With r2SCAN+rVV10, we obtain for Mg₅BiSb₂ (Immm) a ⟨V_Bader⟩(Mg) of 8.6 Å³, a ⟨V_Bader⟩(Bi) of 55.2 Å³ and a ⟨V_Bader⟩(Sb) of 51.4 Å³.